First-principles data

Formula, Case, Functional, Remark, Onset energy of the oxygen K-edge NEXAFS spectrum at the 0.25 Mb level [eV], Spectral centroid E_c of the oxygen K-edge absorption in the range 528 to 548 eV [eV], Location of the 1st of 3 maxima in the O K-edge absorption cross-section [eV], "E_peak (O K-edge XAS, 2nd of 3 peaks) [eV]", Photon energy at the 3rd of 3 O K-edge absorption maxima [eV]
amorphous In-Ga-Zn-O (In:Ga:Zn = 1:4:1), "O atom (neighbours Ga at 1.89 Å (which has 5 O), Ga at 2.01 Å (6 O), In at 2.22 Å (5 O)), non-defective cell, melt-quench realization 2, spectrum broadened by 1 eV, photon energies calibrated using the experimental ZnO peak", LAK with a full core hole on r2SCAN geometries, such values missed their lab check; a learned potential made the glass, 531.89, 538.61, 534.8, 539.5, 541.2
a-InGaO (In:Ga = 3:1), "O atom (neighbours In at 2.10 Å (which has 5 O), In at 2.14 Å (5 O), In at 2.18 Å (5 O); 2.86 Å from the defect) at an O vacancy (charge +2; the missing O was bonded to 4 In; nearest metals In at 2.2 Å, In at 2.4 Å, In at 2.7 Å, In at 2.7 Å and In at 3.3 Å), 1 eV line broadening, absolute energy scale set by the measured peak of ZnO", LAK with a full core hole on r2SCAN geometries, such values missed their lab check; a learned potential made the glass; includes a lasting rearrangement of the glass, 530.68, 537.91, 532.2, 537.3, 539.7